Simulation summary

Crystal & Space group & Functional & Result \\
\hline
MgAu5Sb & P4/mmm & r²SCAN & absolute value of the nuclear quadrupole coupling constant of antimony 114 MHz; highest Sb NQR frequency 34.1 MHz \\
Ga2Au7CuSb2 & I4/mmm, No. 139 & r²SCAN & Fermi-level DOS including spin-orbit effects 0.33 per eV per atom \\
Sc4ZnSe2S & P2/m, No. 10 & r²SCAN & n(Zn 3d) per atom summed over filled states 9.9; normalized first moment of the occupied Zn 3d projected density of states about EF -7.32 eV; n(Sc 3d) per atom summed over filled states 2.0; normalized first moment of the occupied Sc 3d projected density of states about EF -2.48 eV; n(Se 4p) per atom summed over filled states 4.8; normalized first moment of the occupied Se 4p projected density of states about EF -4.72 eV \\
InNi9Ge2 & P4/mmm, No. 123 & r²SCAN & n(Ni 3d) per atom summed over filled states 8.9; normalized first moment of the occupied Ni 3d projected density of states about EF -1.89 eV; n(In 5s) per atom summed over filled states 1.3; normalized first moment of the occupied In 5s projected density of states about EF -6.68 eV; n(In 5p) per atom summed over filled states 2.4; normalized first moment of the occupied In 5p projected density of states about EF -4.11 eV \\
V8Cr & I4/mmm & r²SCAN & unscreened plasma frequency 4.48 eV; root-mean-square Fermi velocity 2.82 ×10⁵ m/s; interconnect figure of merit ρλ 7.47 ×10⁻¹⁶ Ω m²; ħω_p,min 3.76 eV; largest intraband plasma frequency 5.66 eV; ρλ product along the best axis 4.72 ×10⁻¹⁶ Ω m² \\
C20H14ClNO4 & P-1, No. 2 & r²SCAN+rVV10 shifted to the HSE06 gap & refractive index for 589 nm light polarised at an angle of 31° to the b-axis 1.72; refractive index n at 20° from [100] (λ = 589 nm) 1.89; refractive index n for 589 nm light polarised at 35° to the c axis 2.14 \\
Rh2NiMgB & P4/mmm, No. 123 & r²SCAN & unscreened plasma frequency 3.43 eV; root-mean-square Fermi velocity 3.79 ×10⁵ m/s; interconnect figure of merit ρλ 17.0 ×10⁻¹⁶ Ω m²; ħω_p,min 3.42 eV; largest intraband plasma frequency 3.43 eV; ρλ product along the best axis 16.7 ×10⁻¹⁶ Ω m² \\
Gd3BiO7 & Cmcm & r²SCAN & largest on-site spin moment (sphere-integrated) 6.89 μB; average spin splitting in the highest 1 eV of occupied states 0.010 eV; splitting between spin-up and spin-down bands averaged over the bottom 1 eV of empty states 0.002 eV \\